| crystal | space group | theory | L* value | redness (a*) | CIELAB b* | colour coordinate C* (CIELAB) |
|---|---|---|---|---|---|---|
| LiRuSn4 | #140 | r²SCAN | 78 | 0.00 | -1 | 1 |
| AgSeF6 | #149 | r²SCAN | 17 | 22 | 1 | 22 |
| PdPtAu2 | #160 | r²SCAN | 84 | -1 | 4 | 5 |
| Sc2PdPtGa4 | Amm2 | r²SCAN | 77 | 1 | 2 | 2 |
| Hf2NiIr3Si4 | #115 | r²SCAN | 75 | 3 | 3 | 4 |
| Mg4In5Bi | #47 | r²SCAN | 94 | 0.00 | -1 | 1 |
| Sr4YTe5 | I4/m | r2SCAN+rVV10 | 48 | 0.00 | -12 | 12 |
| Ca2NiAl4Sn2 | I4/mmm | r²SCAN | 79 | -4 | 0.00 | 4 |
| TaMnFe | Imma | r²SCAN | 82 | -1 | 5 | 5 |
| Mg2IrSi2 | C2/m | r²SCAN | 74 | 0.00 | 0.00 | 0.00 |
| La2IrGa3 | #8 | r²SCAN | 78 | 0.00 | 2 | 2 |
| Pd5CuZn2 | #55 | r²SCAN | 81 | 0.00 | 2 | 2 |